## rhombohedral BiGd<sub>15</sub>O<sub>24</sub> in R3, No. 146
HSE06 results
calculated minimum direct band gap: 4.50 eV

## tetragonal BeZn<sub>2</sub>MgTe<sub>4</sub> in I-42m, No. 121
HSE06 results
calculated minimum direct band gap: 2.75 eV

## orthorhombic CdS<sub>2</sub> in Pnnm, No. 58
r²SCAN results
calculated minimum direct band gap: 1.45 eV

## AgZn2ScO4 in P-3m1
HSE06 results
calculated minimum direct band gap: 3.16 eV
calculated SOC-corrected band gap: 2.80 eV